Simulation summary

Crystal & System & Functional & Remark & ΔEB(Zn 1s, initial state) with respect to the pristine-film Zn average [eV] & Zn 1s BE shift (initial state only, same atom, defective minus pristine) [eV] \\
\hline
amorphous InGaZnO₄ cooled from the melt at 3 K/ps & Zn atom (bonded to 5 O; 3.44 Å from the defect) at interstitial H (charge +1; as a hydroxyl; nearest metals Zn at 2.3 Å, Ga at 2.4 Å, Zn at 2.4 Å, In at 2.6 Å and Zn at 2.7 Å) & r2SCAN & not checked against measurements; a learned potential made the glass; without the cell's charged background, about 0.2 eV higher per unit of positive charge; with the core hole its sign may differ & -0.22 & -0.04 \\